According to r2SCAN meta-GGA, monoclinic Sc$_6$GaS$_5$ (C2/m) has an elastic stiffness constant C$_{11}$ of 176 GPa, an elastic stiffness constant C$_{12}$ of 48.7 GPa, an elastic stiffness constant C$_{13}$ of 63.3 GPa, an elastic stiffness constant C$_{22}$ of 176 GPa, an elastic stiffness constant C$_{23}$ of 63.8 GPa and an elastic stiffness constant C$_{33}$ of 160 GPa.
According to r2SCAN meta-GGA, tetragonal ScTiNb (P4/nmm) has an average net Bader charge per Sc atom of 0.92 e, an average net Bader charge per Ti atom of -0.36 e and an average net Bader charge per Nb atom of -0.56 e.
At the r2SCAN meta-GGA level, tetragonal SrLaAlO$_4$ (I4mm) shows an elastic stiffness constant C$_{11}$ of 267 GPa, an elastic stiffness constant C$_{12}$ of 96.6 GPa, an elastic stiffness constant C$_{13}$ of 116 GPa, an elastic stiffness constant C$_{33}$ of 257 GPa, an elastic stiffness constant C$_{44}$ of 92.6 GPa and an elastic stiffness constant C$_{66}$ of 119 GPa.
According to r2SCAN meta-GGA, monoclinic AmSbO$_4$ (P2$_1$/c) has a net magnetization of 0.00 Bohr magnetons per atom.